Computed values

| Compound | Space group | System | Functional | Remark | Result |
|---|---|---|---|---|---|
| ScInAl2O6 | Cm | - | MACE-MPA-0+D3(BJ) (machine-learned potential) | - | frequency of the lowest Γ-point optical mode (negative values denote imaginary frequencies) 94.65 cm^-1 |
| SnCrMnO4 | P2_12_12_1 | - | PBE+U | - | ΔHf -1.88 eV atom⁻¹ |
| TiMo2ReS8 | P-6m2 | - | optB88-vdW | doubtful | average DOS within approximately ±0.4 eV of the Fermi level 0.297 states/eV per atom |
| niobium dioxide | - | ultrathin sheet, +0.5% in-plane biaxial strain | MS2 | - | average DOS within approximately ±0.2 eV of the Fermi level 0.764 states/eV per atom; ΔE vs. the undeformed cell 0.950 meV/atom; mean in-plane stress (σxx + σyy)/2 (negative in compression) 1.446 N/m |
| SnSi3 | R3m | - | r2SCAN meta-GGA | - | volume per atom 23.5 Å3/atom |
| In2TeSe | R3m | - | TPSS | - | computed band gap 0.18 eV |
| Eu5AgSn3 | P63/mcm | - | PBE+U | - | unit cell dimension a 10.00 Å; lattice parameter c 7.006 Å |
| Ca2TiSnO6 | Amm2 | - | GGA-PBEsol | - | volume per atom 12.5 Å3/atom |